Calculated properties

GdCsSeS (P2/m, monoclinic), superlattice, 1/1 stacking by DFT-PBEsol => density 5.495 g/cm³, mean distance to the nearest neighbour 2.975 Å, lattice constant a 7.200 Å, lattice constant b 4.158 Å, lattice constant c 8.448 Å, β of the conventional cell 106.5 °
CaMgGeSiN4 (P1), 2 + 2 superlattice by DFT-HSE06 => volume 12 Å³/atom
RhAuS₂ (P2/c, monoclinic) by DFT-HSE06 => calculated band gap 1.0 eV
WVC₂ (Imm2, orthorhombic) by RPA@r²SCAN => formation energy -0.1 eV/atom
NbIrNi4 (F-43m) by PET-OMat-S (machine-learned potential) => longitudinal speed of sound in a polycrystal 5.764 km/s, transverse speed of sound in a polycrystal 3.125 km/s, elastic Debye temperature 449.8 K
Mg2Cd2CoCu3 (P4/mmm), 2 + 2 superlattice by HSEsol => density of states within about 0.4 eV of the Fermi level 0.264 states/eV per atom, spin polarisation near the Fermi level -9.15 %
MnFeCoGa (Pmm2), 2 + 2 superlattice by DFT-PBEsol (remark: doubtful) => formation energy -0.1 eV/atom
SnCdPb₂Se₂S₂ (Pm, monoclinic), superlattice, 3/3 stacking by DFT-r2SCAN => mean distance from Se to its 6 nearest neighbours 2.999 Å, mean distance from S to its 6 nearest neighbours 2.923 Å